First-principles data

Task: estimate the r2SCAN result for Cu3Ge (I4/mmm, No. 139).
Answer: bandwidth of hyperbolic dispersion 0.00 eV and interband ε_2 averaged over 800–2500 nm 41

Q: What does r2SCAN+rVV10 shifted to the HSE06 gap give for CdZrCl6 (P-31m)?
A: The static refractive index n(0) is 1.86, the electronic dielectric constant is 3.46, the index of refraction at 589 nm is 1.91, the birefringence in the long-wavelength limit is 0.082, the birefringence value (Δn) at λ = 589 nm is 0.089 and the constringence is 25.

Q: What does r2SCAN give for TmMn6Sn6 (P6/mmm, No. 191)?
A: The electric field gradient V_zz at Mn is -3.98 ×10²¹ V/m², the manganese electric field gradient (EFG) asymmetry parameter is 0.57, the absolute value of the nuclear quadrupole coupling constant of manganese is 31.8 MHz and the maximum manganese nuclear quadrupole resonance (NQR) frequency is 9.03 MHz.

Task: estimate the r2SCAN+rVV10 result for C14H20Cl2N4O4 (P-1, No. 2).
Answer: ⟨q_Bader⟩(C) 0.42 e, ⟨q_Bader⟩(H) 0.13 e, ⟨q_Bader⟩(O) -1.02 e, ⟨q_Bader⟩(N) -0.96 e and ⟨q_Bader⟩(Cl) -0.23 e

Task: estimate the r2SCAN result for MgNiAl3 (Pnma).
Answer: spectral reflectance R(λ) at 450 nm 65 %, spectral reflectance R(λ) at 550 nm 67 %, spectral reflectance R(λ) at 633 nm 68 % and spectral reflectance R(λ) at 650 nm 69 %

Task: estimate the r2SCAN result for Ca2Ir3AgGe4 (P-4m2, No. 115).
Answer: N(E_F) 0.54 per eV per atom

Task: estimate the r2SCAN result for Ce2AuP2O (P-1, No. 2).
Answer: valence band edge splitting ΔE_v between spin channels 0.12 eV and CBM offset between the two spin channels 0.06 eV

Task: estimate the r2SCAN+U result for MnSnF6 (R-3, No. 148).
Answer: electric field gradient V_zz at F 13.0 ×10²¹ V/m² and fluorine electric field gradient (EFG) asymmetry parameter 0.16

Q: What does r2SCAN+U give for KCuZrF7 (Cmcm)?
A: The largest spin magnetic moment in an atom-centered sphere is 0.80 μB and the relative energy of the lowest-lying non-altermagnetic spin structure (lowest altermagnet taken as zero) is -22 meV per magnetic atom.

Task: estimate the r2SCAN+rVV10 result for KLiInAs2 (C2/m, No. 12).
Answer: VB1–VB2 splitting 0.35 eV

Q: What does r2SCAN+rVV10 give for As2TeSe2 (C2/m)?
A: The mean atomic volume is 26 A^3/atom.

Task: estimate the r2SCAN+rVV10 shifted to the HSE06 gap result for Na2Sr3Cl8 (C2/m).
Answer: refractive index at 589 nm nearly parallel to a* 1.60, refractive index at 589 nm for light polarized along b 1.61 and n at 589 nm along the indicatrix axis 9° from the crystallographic c axis 1.62